Computed values

Crystal, Space group, System, Functional, Mean separation ⟨d⟩ between lanthanum and its 4 closest neighbors [angstrom], Mean separation ⟨d⟩ between yttrium and its 4 closest neighbors [angstrom]
Zn2YLaAs2O2, P2_1/m, 2/2 superlattice, r²SCAN, 2.388, 2.241